Computed values

Cu₆TaNbTe₈ (P4̄2m) | PBEsol | lattice parameter a 5.859 Å | c 11.72 Å | ρ_calc 6.920 g/cm^3 | average nearest-neighbor distance ⟨dNN⟩ 2.584 Å | smallest first-neighbour distance of niobium 2.643 Å | maximum distance from Nb to its first-shell neighbors 2.933 Å